First-principles data

gaseous Pt(CO)3(PMe3), name: tricarbonyl(trimethylphosphine)platinum by ωB97M-V//ωB97X-D3(BJ) => share of the vertical-ionization hole orbital not accounted for by the isolated atoms' occupied shells 5 %, RMS radius of the vertically ionized orbital 2.1 Å